An ordered monolayer of the phosphonic acid C6H7O3P (R-PO(OH)2 → RPO3H* + H*, R = phenyl, H* on a surface anion) on bare monoclinic ZrO₂(-111) substrate (coverage 2.25 molecules nm⁻², 1 per surface cell) was studied in rev-vdW-DF2 (remark: not checked against measurements; protons moved, so the layer isn't quite the equation's product), where its reaction energy per molecule (from the uncoated surface and the gas, negative if favourable) equals -3.57 eV and its reaction energy per area (from the uncoated surface and the gas, negative if favourable) equals -8.1 eV/nm².